At the N12 level, monoclinic C₆FI₂N₃O₆ in #5 shows a computed bandgap of 1.92 eV.
According to DFT (LDA), tetragonal BeCo₂Si in #123 has a frequency of the lowest Γ-point optical mode (negative values denote imaginary frequencies) of 201.2 cm⁻¹.